| compound | symmetry | method | result |
|---|---|---|---|
| Na8AmSi6O18 | R-3m | r²SCAN | electron mass m* in the basal (ab) plane 16 mₑ |
| orthorhombic Rb₂NbO₂F₃ | #62 | r²SCAN | effective electron mass in the b direction 0.49 mₑ |
| trigonal Cs₂RbSb₂Br₉ | #164 | r²SCAN+rVV10 | electron mass m* in the basal (ab) plane 0.40 mₑ; electron mass parallel to the c-axis 0.45 mₑ |
| SrBi3CuS6 | Pmc21 | r²SCAN | electron effective mass along the a axis 0.20 mₑ; effective electron mass in the b direction 1.1 mₑ; electron mass parallel to the c-axis 1.2 mₑ |
| triclinic RaV₂(P₂O₇)₂ | #2 | r²SCAN+U | electron effective mass along the a axis 6.0 mₑ |
| monoclinic CsSiTe₃ | #9 | r²SCAN+rVV10 | electron effective mass perpendicular to the bc plane 0.74 mₑ; electron mass parallel to the c-axis 1.2 mₑ; effective electron mass in the b direction 1.9 mₑ |
| triclinic Sr₃Fe₃N₅ | #2 | r²SCAN | effective electron mass along a direction 14° from [010] 3.7 mₑ; me* (9° from [11̄1̄]) 5.6 mₑ; mn* at 26° to the bc-plane normal 14 mₑ |
| Rb2OsF8 | Imm2 | r²SCAN | electron effective mass along the a axis 5.2 mₑ; electron mass parallel to the c-axis 9.2 mₑ |
| tetragonal Na₂RaSnS₄ | #121 | r²SCAN+rVV10 | electron mass m* in the basal (ab) plane 0.37 mₑ; electron mass parallel to the c-axis 0.38 mₑ |
| trigonal ScPaTiO₆ | #163 | r²SCAN | electron mass m* in the basal (ab) plane 3.3 mₑ; electron mass parallel to the c-axis 3.0 mₑ |
| Rb2LiNp2S6 | C2/m | r²SCAN+rVV10 | effective electron mass in the b direction 1.8 mₑ; electron effective mass along the a axis 5.8 mₑ |
| triclinic C₁₉H₁₅BBrNO₂ | #2 | r²SCAN+rVV10 | me* at 4° from a 2.5 mₑ; electron effective mass along a direction 10° from [001] 30 mₑ |
| Cs4Mn3Cl10 | I4/mmm | r²SCAN+U+rVV10 | electron mass m* in the basal (ab) plane 0.81 mₑ; electron mass parallel to the c-axis 8.9 mₑ |
| monoclinic TlMnVCl₆ | #5 | r²SCAN+U+rVV10 | me* (3° from [101]) 1.8 mₑ; effective mass of electrons in the [101̄] direction 6.4 mₑ; effective electron mass in the b direction 7.4 mₑ |
| monoclinic CsAuP₂S₇ | #15 | r²SCAN+rVV10 | me* at 29° from a 2.0 mₑ; effective electron mass in the b direction 2.8 mₑ; effective mass of electrons in the [101̄] direction 5.1 mₑ |
| rhombohedral NaBi₂FeO₆ | #146 | r²SCAN+U | electron mass m* in the basal (ab) plane 0.62 mₑ; electron mass parallel to the c-axis 0.53 mₑ |
| Bi3InTe6 | Cmc21 | r²SCAN+rVV10 | electron effective mass along the a axis 0.089 mₑ; effective electron mass in the b direction 0.27 mₑ; electron mass parallel to the c-axis 1.3 mₑ |
| orthorhombic Rb₂RhS₂ | #71 | r²SCAN+rVV10 | electron effective mass along the a axis 0.68 mₑ; effective electron mass in the b direction 3.7 mₑ; electron mass parallel to the c-axis 7.0 mₑ |
| SnW(PO4)2 | C2/m | r²SCAN+U | electron effective mass perpendicular to the bc plane 13 mₑ; effective electron mass in the b direction 30 mₑ |
| triclinic C₁₁H₇ClO₃ | #2 | r²SCAN+rVV10 | me* at 5° from a 3.5 mₑ; effective electron mass along a direction 9° from [010] 25 mₑ |
| trigonal PbPtNpO₆ | #163 | r²SCAN | electron mass m* in the basal (ab) plane 7.5 mₑ |
| rhombohedral Ra₂CuO₂Cl | #166 | r²SCAN+rVV10 | electron mass m* in the basal (ab) plane 0.63 mₑ; electron mass parallel to the c-axis 0.53 mₑ |
| trigonal YMnCrO₆ | #163 | r²SCAN+U | electron mass m* in the basal (ab) plane 4.4 mₑ; electron mass parallel to the c-axis 4.3 mₑ |
| monoclinic Cu₂(AsO₄)Cl | #11 | r²SCAN | effective electron mass in the b direction 9.7 mₑ; me* (3° from [101]) 12 mₑ; me* (8° from [101̄]) 15 mₑ |
| FrGdW2O8 | C2/c | r²SCAN+U | me* at 3° from a 2.1 mₑ; effective electron mass at 3° to the ab-plane normal 2.6 mₑ |
| monoclinic Li₅WO₅ | #12 | r²SCAN+U | effective electron mass in the b direction 0.68 mₑ; me* (27° from [101]) 1.0 mₑ |
| K3Cr2P3S12 | P21/c | r²SCAN+rVV10 | effective electron mass in the b direction 37 mₑ |
| triclinic TiCl₃ | #2 | r²SCAN+U+rVV10 | me* (4° from [101]) 7.0 mₑ; me* (5° from [101̄]) 18 mₑ |
| monoclinic PbFePuO₅ | #15 | r²SCAN+U | electron mass parallel to the c-axis 23 mₑ |
| YMo2SbO9 | C2/c | r²SCAN | me* (11° from [101̄]) 1.9 mₑ; effective electron mass in the b direction 3.4 mₑ; me* (2° from [101]) 3.4 mₑ |
| monoclinic BaSe₂O₅ | #15 | r²SCAN+rVV10 | mn* at 3° to the bc-plane normal 0.64 mₑ; effective electron mass in the b direction 1.2 mₑ; electron effective mass along a direction 3° from [001] 7.6 mₑ |
| trigonal RbAgPuBr₆ | #163 | r²SCAN+rVV10 | electron mass m* in the basal (ab) plane 15 mₑ |